Computed values

Crystal & Case & Theory & Remark & Result \\
\hline
amorphous indium gallium zinc oxide with an atomic ratio of In:Ga:Zn = 2:1:1 & Zn atom (bonded to 5 O; 2.82 Å from the defect) at interstitial H (charge +1; as a hydroxyl; nearest metals Zn at 2.4 Å, Ga at 2.5 Å, In at 2.7 Å, Zn at 2.8 Å and Ga at 3.1 Å) & r2SCAN & such values missed their lab check; a learned potential made the glass; the sign means little, as η is near 1 & ⁶⁷Zn quadrupole coupling C_Q (eQV_zz/h) 17.3 MHz; EFG tensor asymmetry 0.92 \\
amorphous InGaZnO$_4$ cooled from the melt at 270 K/ps & Zn atom (bonded to 4 O at 1.89 to 2.11 Å), defect-free, quenched sample 7 & r2SCAN & such values missed their lab check; a learned potential made the glass; the sign means little, as η is near 1 & ⁶⁷Zn quadrupole coupling C_Q (eQV_zz/h) -26.1 MHz; EFG tensor asymmetry 0.97 \\
amorphous In-Ga-Zn oxide (In:Ga:Zn = 5:1:3) & Zn atom (bonded to 4 O at 1.95 to 2.05 Å), defect-free, quenched sample 1 & LAK on r2SCAN geometries & such values missed their lab check; a learned potential made the glass & ⁶⁷Zn quadrupole coupling C_Q (eQV_zz/h) 17.6 MHz \\
amorphous Ga-Zn oxide (Ga:Zn = 1:1) & Zn atom (bonded to 4 O; 2.84 Å from the defect) at an O vacancy (charge +2; the missing O was bonded to 2 Ga and 2 Zn; nearest metals Ga at 1.8 Å, Ga at 2.4 Å, Zn at 2.5 Å, Zn at 2.8 Å and Zn at 2.8 Å) & HSE06 on r2SCAN geometries & such values missed their lab check; a learned potential made the glass; includes a lasting rearrangement of the glass & ⁶⁷Zn quadrupole coupling C_Q (eQV_zz/h) -26.7 MHz \\
amorphous In-Ga-Zn oxide (In:Ga:Zn = 2:1:3) & Zn atom (bonded to 4 O; to 5 O without the defect; 2.26 Å from the defect) at an O vacancy holding two H (charge +2; as one H on metal and a hydroxyl; the missing O was bonded to 1 In and 2 Zn; nearest metals Zn at 1.9 Å, In at 2.2 Å, Zn at 2.4 Å, In at 3.1 Å and Zn at 3.6 Å) & HSE06 on r2SCAN geometries & such values missed their lab check; a learned potential made the glass & ⁶⁷Zn quadrupole coupling C_Q (eQV_zz/h) 45.9 MHz \\
amorphous In-Ga-Zn oxide (In:Ga:Zn = 1:3:2) & Zn atom (bonded to 4 O at 1.87 to 2.06 Å), defect-free, quenched sample 3 & r2SCAN & such values missed their lab check; a learned potential made the glass & ⁶⁷Zn quadrupole coupling C_Q (eQV_zz/h) 26.6 MHz; EFG tensor asymmetry 0.77 \\
amorphous In-Zn mixed oxide with a molar In-to-Zn ratio of 1:5 & Zn atom (bonded to 4 O; 3.99 Å from the defect) at an O vacancy holding one H (charge +1; as H on metal; the missing O was bonded to 4 Zn; nearest metals Zn at 1.9 Å, Zn at 2.0 Å, Zn at 2.0 Å, Zn at 2.8 Å and Zn at 3.1 Å) & r2SCAN & such values missed their lab check; a learned potential made the glass & ⁶⁷Zn quadrupole coupling C_Q (eQV_zz/h) 24.4 MHz; EFG tensor asymmetry 0.45 \\
amorphous In-Ga-Zn oxide (In:Ga:Zn = 1:1:2) & Zn atom (bonded to 3 O at 1.92 to 2.08 Å), defect-free, quenched sample 2 & r2SCAN with semicore states & such values missed their lab check; a learned potential made the glass & ⁶⁷Zn quadrupole coupling C_Q (eQV_zz/h) 33.3 MHz \\
amorphous indium gallium zinc oxide with an atomic ratio of In:Ga:Zn = 4:2:3 & Zn atom (neighbours O at 1.94, 2.02, 2.03, 2.15 and 2.31 Å; nearest metal In at 2.94 Å; 2.32 Å from the defect) at interstitial H (charge +1; as a hydroxyl; nearest metals Zn at 2.3 Å, In at 2.4 Å, Ga at 2.5 Å, Zn at 2.7 Å and In at 3.0 Å) & LAK on r2SCAN geometries & such values missed their lab check; a learned potential made the glass; includes a lasting rearrangement of the glass; the sign means little, as η is near 1 & ⁶⁷Zn quadrupole coupling C_Q (eQV_zz/h) 18.7 MHz; EFG tensor asymmetry 0.97 \\
amorphous In-Zn mixed oxide with a molar In-to-Zn ratio of 1:2 & Zn atom (bonded to 4 O; 3.28 Å from the defect) at an O vacancy (charge +2; the missing O was bonded to 1 In and 3 Zn; nearest metals In at 2.3 Å, Zn at 2.4 Å, Zn at 2.5 Å, Zn at 2.7 Å and Zn at 3.3 Å) & HSE06 on r2SCAN geometries & such values missed their lab check; a learned potential made the glass & ⁶⁷Zn quadrupole coupling C_Q (eQV_zz/h) 9.5 MHz \\
amorphous indium gallium zinc oxide with an atomic ratio of In:Ga:Zn = 1:3:6 & Zn atom (bonded to 4 O; 3.92 Å from the defect) at an O vacancy holding one H (charge -1; as H on metal; the missing O was bonded to 1 Ga and 3 Zn; nearest metals Zn at 1.4 Å, Zn at 1.4 Å, Zn at 1.6 Å, Zn at 3.4 Å and Zn at 3.4 Å) & HSE06 on r2SCAN geometries & such values missed their lab check; a learned potential made the glass; metals trap two of the electrons, and in HSE06 such forms are almost never as stable as charge +1 & ⁶⁷Zn quadrupole coupling C_Q (eQV_zz/h) -19.6 MHz \\
amorphous indium gallium zinc oxide with an atomic ratio of In:Ga:Zn = 3:2:1 & Zn atom (bonded to 5 O at 1.97 to 2.47 Å), defect-free, quenched sample 2 & LAK on r2SCAN geometries & such values missed their lab check; a learned potential made the glass & ⁶⁷Zn quadrupole coupling C_Q (eQV_zz/h) 14.3 MHz \\
amorphous In-Zn mixed oxide with a molar In-to-Zn ratio of 1:1 & Zn atom (bonded to 4 O; 3.22 Å from the defect) at interstitial H (charge -1; as H on metal; nearest metals Zn at 1.7 Å, In at 1.9 Å, Zn at 2.5 Å, Zn at 3.2 Å and In at 3.3 Å) & LAK on r2SCAN geometries & such values missed their lab check; a learned potential made the glass; usually not the lowest form at this charge & ⁶⁷Zn quadrupole coupling C_Q (eQV_zz/h) 32.2 MHz \\
amorphous indium gallium zinc oxide with an atomic ratio of In:Ga:Zn = 4:1:1 & Zn atom (bonded to 3 O; to 4 O without the defect; 1.71 Å from the defect) at an O vacancy holding one H (charge -1; as H on metal; the missing O was bonded to 1 In and 2 Ga; nearest metals Zn at 1.7 Å, In at 1.8 Å, In at 2.3 Å, In at 2.4 Å and Ga at 3.5 Å) & LAK on r2SCAN geometries & such values missed their lab check; a learned potential made the glass; metals trap two of the electrons, and in HSE06 such forms are almost never as stable as charge +1 & ⁶⁷Zn quadrupole coupling C_Q (eQV_zz/h) -14.5 MHz \\
amorphous indium gallium zinc oxide with an atomic ratio of In:Ga:Zn = 1:2:1 & Zn atom (bonded to 3 O and 1 H; to 4 O without the defect; 1.69 Å from the defect) at an O vacancy holding two H (charge 0; as two H on metals; the missing O was bonded to 1 Ga and 3 Zn; nearest metals Zn at 1.7 Å, Zn at 1.9 Å, Zn at 1.9 Å, Ga at 2.4 Å and In at 3.5 Å) & r2SCAN & such values missed their lab check; a learned potential made the glass; includes a lasting rearrangement of the glass & ⁶⁷Zn quadrupole coupling C_Q (eQV_zz/h) 23.6 MHz; EFG tensor asymmetry 0.89 \\
amorphous In-Zn mixed oxide with a molar In-to-Zn ratio of 1:3 & Zn atom (bonded to 4 O; to 3 O without the defect; 2.80 Å from the defect) at an O vacancy holding one H (charge +1; as H on metal; the missing O was bonded to 1 In and 3 Zn; nearest metals Zn at 1.9 Å, In at 2.1 Å, Zn at 2.3 Å, Zn at 2.8 Å and Zn at 3.2 Å) & LAK on r2SCAN geometries & such values missed their lab check; a learned potential made the glass & ⁶⁷Zn quadrupole coupling C_Q (eQV_zz/h) -35.5 MHz \\
amorphous In-Ga-Zn oxide (In:Ga:Zn = 1:1:4) & Zn atom (bonded to 4 O at 1.91 to 2.00 Å), defect-free, quenched sample 4 & LAK on r2SCAN geometries & such values missed their lab check; a learned potential made the glass & ⁶⁷Zn quadrupole coupling C_Q (eQV_zz/h) 23.0 MHz \\
amorphous indium gallium zinc oxide with an atomic ratio of In:Ga:Zn = 2:1:2 & Zn atom (bonded to 4 O; 3.78 Å from the defect) at an O vacancy (charge 0; the missing O was bonded to 2 Ga and 1 Zn; nearest metals Ga at 1.4 Å, Ga at 1.7 Å, Zn at 2.0 Å, Zn at 3.0 Å and In at 3.2 Å) & HSE06 on r2SCAN geometries & such values missed their lab check; a learned potential made the glass & ⁶⁷Zn quadrupole coupling C_Q (eQV_zz/h) 16.2 MHz \\
amorphous indium gallium zinc oxide with an atomic ratio of In:Ga:Zn = 3:1:2 & Zn atom (bonded to 5 O at 1.99 to 2.12 Å), defect-free, quenched sample 6 & HSE06 on r2SCAN geometries & such values missed their lab check; a learned potential made the glass & ⁶⁷Zn quadrupole coupling C_Q (eQV_zz/h) 13.8 MHz \\